At the r2SCAN + spin-orbit coupling level, InPd8Mn2 in C2/m shows an orbital moments (spins along b, Mn) of 0.017 μB and an orbital moments (spins along [0.16 0 1], Mn) of 0.016 μB.
According to DFT (r2SCAN), MnFe3Al4 in P4/mmm has an energy above hull of 13 meV/atom.
According to r2SCAN + spin-orbit coupling, SnAg3P7 in P21/m (remark: The undoped crystal's own electrons and holes change the coefficient by 10 μV/K or more up to 10¹⁸ per cm³ at 600 K and up to 10¹⁹ at 900 K, and the second set's often at heavier doping and lower temperature too. Those values hang on the gap, and on giving electrons and holes the same relaxation time. r2SCAN usually makes a gap too narrow. HSE06 gives these bands a gap of 1.09 eV) has a undoped conductivity over relaxation time (best conducting, 300 K) of 4e-06 ×10¹⁸ per Ω m s and a undoped conductivity over relaxation time (second, 300 K) of 3.7e-06 ×10¹⁸ per Ω m s.
At the r2SCAN with HSE06 band edges level, a niobium substitutional on molybdenum (NbMo) in tetragonal MoZnSr2O6 (at the allowed chemical potentials that minimize its formation energy) shows a formation energy with Fermi level at valence band top (charge -1) of 2.18 eV.
According to r2SCAN+rVV10, Sn4AuSb2 in C2/m has a field gradient Vzz (Au) of -10.9 ×10²¹ V/m², a field gradient's asymmetry (Au) of 0.47, a quadrupole coupling size (Au) of 144 MHz and a highest NQR line (Au) of 74.8 MHz.
According to r2SCAN with HSE06 band edges, an aluminum substitutional on zinc (AlZn) in Mo2ZnO7 in P21 (at the allowed chemical potentials that minimize its formation energy) (remark: further charges may be stable) has a formation energy with Fermi level in mid gap of 0.02 eV.
According to DFT (r2SCAN), the 193Ir Mössbauer effect in GaZn2IrBa in P4/mmm has a quadrupole splitting (Ir) of 0.17 mm/s, a field gradient Vzz (Ir) of 1.13 ×10²¹ V/m² and a field gradient's asymmetry (Ir) of 0.00.
According to HSE06 + spin-orbit coupling, AgSrTeF in P4/nmm has a undoped Seebeck coefficient (a, 900 K) of -319 μV/K and a undoped Seebeck coefficient (c, 900 K) of -1218 μV/K.
According to r2SCAN+rVV10, RhRb4SbBr12 in P4/mmm has a spin polarisation at Fermi level of -42 %.
According to r2SCAN + spin-orbit coupling, MnTaTi in Imma has a magnetic anisotropy constant of 1.67 MJ/m³ and a magnetic anisotropy energy of 0.50 meV per magnetic atom.
At the r2SCAN + spin-orbit coupling level, ZnMn2V in P4/mmm shows a magnetic anisotropy constant of -0.52 MJ/m³ and a magnetic anisotropy energy of -0.060 meV per magnetic atom.
According to r2SCAN + spin-orbit coupling, Sn2CaS3 in I4/mmm (remark: The undoped crystal's own electrons and holes change the coefficient by 10 μV/K or more up to 10¹⁹ per cm³ at 600 K and up to 10¹⁹ at 900 K, and the second set's often at heavier doping and lower temperature too. Those values hang on the gap, and on giving electrons and holes the same relaxation time. r2SCAN usually makes a gap too narrow. HSE06 gives these bands a gap of 0.47 eV) has a undoped Seebeck coefficient (c, 900 K) of 1 μV/K.